According to r2SCAN+rVV10, C$_{21}$H$_{40}$N$_{8}$O$_{11}$ in No. 1 has a Bader partial charge averaged over C sites of 0.69 e, a Bader partial charge averaged over H sites of 0.25 e, a Bader partial charge averaged over O sites of -1.26 e and a Bader partial charge averaged over N sites of -1.33 e. According to DFT (r2SCAN), SrCm$_{2}$O$_{4}$ in No. 63 has an occupation number n_6d per Cm atom of 1.2, a centre of the filled Cm 6d band with respect to the valence band maximum of -2.97 eV, an occupation number n_5f per Cm atom of 7.1, a centre of the filled Cm 5f band with respect to the valence band maximum of -1.05 eV, an O 2p PDOS per atom integrated over occupied states of 4.9 and an occupied O 2p band centre relative to the VBM of -2.52 eV.